Calculated properties

When the reaction NH3(g) → NH2* + H* (dissociative adsorption) at two neighbouring rebonded atoms at a step's foot (bare Si and bare Si) on otherwise H-terminated Si(001)-(2×1) with rebonded SB steps (A = 4.73 nm² per surface cell) is calculated with transition-state theory on rev-vdW-DF2//r2SCAN+rVV10 (remark: r2SCAN+rVV10 missed its lab check on barriers), the common logarithm of the rate constant in s⁻¹ for the adsorbed reactant to cross the barrier at 400 °C is 11.0, the common logarithm of the rate constant in s⁻¹ for the adsorbed reactant to cross the barrier at 600 °C is 11.4, the common logarithm of the rate constant in s⁻¹ for the adsorbed reactant to cross the barrier at 800 °C is 11.6 and the common logarithm of the rate constant in s⁻¹ for the adsorbed reactant to cross the barrier at 1000 °C is 11.8.
We ran transition-state theory on rev-vdW-DF2//r2SCAN+rVV10 on the etch step (*Si)2GeCl2 → the surface without it + GeCl2(g) (GeCl2 leaving; once the site has reacted with 1 Cl2) on Si0.5Ge0.5(100)-(2×1), with one Cl on each dimer atom (at a site where one Ge atom starts bonded to Cl at 2.14, Cl at 2.24, Si at 2.37, Si at 2.46 Å, 1.22 nm² cell) (remark: r2SCAN+rVV10 missed its lab check on barriers; a lower path may exist; includes the strain of a crowded layer; one random arrangement of the alloy) and found that its log10 of the rate constant for crossing the barrier (in s⁻¹) at 25 °C is -6.8, its log10 of the rate constant for crossing the barrier (in s⁻¹) at 250 °C is 1.9 and its log10 of the rate constant for crossing the barrier (in s⁻¹) at 600 °C is 6.5.
When the reaction O-Hf(OEt)3* → O-HfH(OEt)2* + MeCH=O (β-hydride elimination; following O-H* + Hf(OEt)4 → O-Hf(OEt)3* + EtOH; the grafted Hf is bonded to one O and one OH of the surface) on α-cristobalite SiO2(101) terminated by 4.9 non-geminal single silanol groups per nm² (A = 1.63 nm² per surface cell) is calculated with transition-state theory on rev-vdW-DF2//r2SCAN+rVV10 (remark: not checked against measurements; the products lie above the transition state; the saddle may be that of another motion), the log10 of the rate constant in s⁻¹ at 100 °C is -11.7, the log10 of the rate constant in s⁻¹ at 200 °C is -6.6, the log10 of the rate constant in s⁻¹ at 300 °C is -3.2 and the log10 of the rate constant in s⁻¹ at 400 °C is -0.8.